DFT results

wurtzite AlN [P63mc], Fe interstitial (Fe_i), defect charge +1, spin magnetic moment 3 μB by HSE06 (partly with r²SCAN force constants) + T-matrix (remark: not checked against measurements; the defect's scattering is probably a little low; a charged defect's resonance can depend on the cell's size; leaves out scattering by the defect's spin or reorientation) -> lowest resonant phonon-scattering frequency (sharp or broad, from the scattering phase shifts) 5.1 THz
β-ZrF4(100) plus one ZrF4 formula unit, ligand transfer F* + SiCl3(CH3) → Cl* + SiFCl2(CH3), which hands Cl to the added Zr atom (originally bonded to 6 F), periodic surface cell, 1.54 nm² in area by rev-vdW-DF2//r²SCAN+rVV10 (remark: not checked against measurements) -> adsorption energy before reaction (negative if bound) -0.42 eV, reaction energy (from the separated reactants to the separated products) 0.01 eV, reaction energy (from the separated reactants to the adsorbed products, before desorption) -0.56 eV, desorption energy of the gaseous product 0.57 eV, reaction energy (from the separated reactants to the separated products, in the surface's lowest form found) -0.17 eV
4H-SiC [P63mc], O-B pair (O_i–B_Si), 4H polytype, charge state -1, point group Cs by PBEsol at r²SCAN's lattice -> bond length B-O (at the defect) 1.440 Å, bond length O-C (at the defect) 1.411 Å
Zn adatom on Ta(110), adsorption only, no surface reaction by RPBE (remark: the same calculation in r2SCAN+rVV10 missed its lab check) -> binding energy against the free atom (positive if bound) 1.18 eV
amorphous In-Ga-Zn-O (In:Ga:Zn = 3:1:1), O atom (bonded to 2 In, 1 Ga and 1 Zn; 2.95 Å from the defect) at interstitial H (charge +1; as a hydroxyl; nearest metals Zn at 2.4 Å, In at 2.6 Å, In at 2.7 Å, In at 2.8 Å and In at 3.4 Å) by r²SCAN (remark: such values missed their lab check; a learned potential made the glass) -> quadrupole coupling C_Q of ¹⁷O 2.64 MHz, field-gradient asymmetry η 0.40
trigonal YOF, Ni interstitial (Ni_i) by DD-RSH-CAM (remark: a lower state may be missing; this method missed its lab check on levels) -> zero phonon line (hole capture at charge +1) 4.77 eV, relaxation energy (hole capture at charge +1) 1.29 eV, emission peak if radiative (hole capture at charge +1) 3.48 eV, emission width at 300 K (hole capture at charge +1) 0.72 eV
Ni(CH2CHCH2)2(ads) on NiAl(100) with Al termination by RPBE//rev-vdW-DF2 (remark: the same calculation in rev-vdW-DF2 missed its lab check on binding energies) -> harmonic free energy of adsorption at 10 Pa (200 °C) -0.72 eV, harmonic free energy of adsorption at 10 Pa (300 °C) -0.42 eV, harmonic free energy of adsorption at 10 Pa (400 °C) -0.13 eV
Al(CH3CH(CH2)CH3)3 adsorbed on Al-terminated θ-CuAl2(001) precovered with 1.6 Me-amd per nm², 1.83 nm² cell, Me-amd: N,N'-dimethylacetamidinate by RPBE//rev-vdW-DF2 (remark: the same calculation in rev-vdW-DF2 missed its lab check on clean surfaces) -> adsorption energy (negative if bound) 0.95 eV
(101) surface of α-cristobalite SiO2 with 4.9 Q³ silanols/nm², band of the O-H stretch of hydrogen-bonded OH bonded to Si (the lower in wavenumber of 2 such; 2 modes per cell) at the reacting site after the step Ge-O-H* + HfCl4 → Ge-O-HfCl3* + HCl (earlier: GeCl4 binds at O-H and loses Cl as HCl, then H2O replaces the grafted group's Cl with OH, releasing HCl (three times)), computational cell 1.6 nm² in area by r²SCAN+rVV10 (remark: not checked against measurements; the product may have lower forms) -> infrared intensity (per cell, field normal to the surface) 250 km/mol
ordered Hf0.5Zr0.5O2 [Pc], S incorporated on the O sublattice (SO), O site, CN = 2 Hf + 1 Zr, ⟨d⟩ = 2.11 Å, M = 1 μB (q = +3) and 0 μB (q = +2), metastable geometry for q = +2 by r²SCAN (remark: one charge is never the lowest (negative U)) -> mass-weighted displacement ΔQ between the charge states (+3/+2) 3.06 amu^½ Å, largest displacement of an atom between the charge states (+3/+2) 0.27 Å
H2O on the (0001) face of ruthenium precovered by N,N′-dimethylacetamidinate at 3.1 per nm², 1.59 nm² cell, Me-amd: N,N'-dimethylacetamidinate by rev-vdW-DF2 (remark: this method missed its lab check on clean surfaces; the clean surface's cell may differ in width) -> change in adsorption energy from the clean surface (positive if weaker) 0.16 eV
third transition state in the aqueous cleavage of the Si-N bond of Si(CH3)(NH2)2-NHSiH3 (a cluster model of SiCN) by HF with H3PO4, 3 further explicit waters, etchant at 1 mol/L, its parts already together, associative path; at this point: Si-O forms and H transfer by B3LYP-D4/C-PCM -> Si-N distance (bond to the leaving group) 1.900 Å, magnitude of the imaginary frequency 90 cm-1, Si-O distance (forming bond) 3.113 Å, angle between the forming bond and the bond to the leaving group 85 degrees